First-principles data

| compound | case | theory | remark | log10 of the rate constant of the reaction from the adsorbed state in s⁻¹ (250 °C) |
|---|---|---|---|---|
| amorphous SiO2 film surface with an areal OH density of 4.1/nm² | reaction OH* + APTES → C9H22NO3Si* + H2O (APTES = (3-aminopropyl)triethoxysilane), 1.45 nm² cell, gas at 10 Pa | transition-state theory on ωB97M-V//r2SCAN+rVV10 | r2SCAN+rVV10 missed its lab check on sticking probabilities; a lower path may exist; one patch of a glass that a learned potential made; the slab has a lower form; with estimated vibrations | -3.2 |